Computed values

Ta3Mn3Co3AlGa2 (Imm2, No. 44) by AM05 (remark: doubtful: it includes the strain energy of another functional's geometry) → mixing enthalpy with respect to F-43m TaMnCoGa and F-43m TaMnCoAl -0.733 meV per atom